First-principles data

When gaseous Mo(vtms)(CO)5⁺ (doublet, cation of: pentacarbonyl(vinyltrimethylsilane)molybdenum) is calculated with ωB97X-D3(BJ), the charge on the Mo atom from Hirshfeld population analysis (HPA) is 0.35 e, the Hirshfeld charge on the vinyltrimethylsilane ligand is 0.18 e, the lowest Hirshfeld charge on any carbonyl ligand is 0.05 e, the most positive stockholder (Hirshfeld) charge on a single carbon monoxide ligand is 0.12 e, the Hirshfeld spin density on Mo is 0.69 and the Hirshfeld spin population on the vinyltrimethylsilane ligand is 0.04. When gaseous Mo(CO)5(thf) (name: pentacarbonyl(tetrahydrofuran)molybdenum) is calculated with ωB97X-D3(BJ), the charge on the Mo atom from Hirshfeld population analysis (HPA) is 0.20 e, the lowest Hirshfeld charge on any carbonyl ligand is -0.15 e, the most positive stockholder (Hirshfeld) charge on a single carbon monoxide ligand is -0.06 e and the q_Hirshfeld(thf) is 0.21 e.